The band of the N-C stretch of CH3 bonded to N (mixed with the C-C stretch of CH3 bonded to C; 2 modes per cell) at the reacting site after the step Si-H* + Hf(NEtMe)4 → Si-Hf(NEtMe)3* + HNEtMe on (2×1)-reconstructed Si(100) surface with each dimer atom capped by a single H (1.2 nm² cell) was studied in r²SCAN+rVV10 (remark: the product may have lower forms), where its harmonic wavenumber (intensity-weighted mean) equals 984 cm-1.
The band of the bend of OH bonded to Si (the higher in wavenumber of 2 such; one mode per cell) at the reacting site after the step O-SiHCl2* + H2O → O-SiHCl(OH)* + HCl (earlier: SiHCl3 binds at O-H and loses Cl as HCl) on amorphous SiO2 slab bearing 4.1 OH per square nanometer of surface (1.5 nm² cell) was studied in PBEsol (remark: such values missed their lab check in r2SCAN+rVV10; one small patch, and a learned potential made the glass; the product may have lower forms), where its harmonic wavenumber equals 1278 cm-1.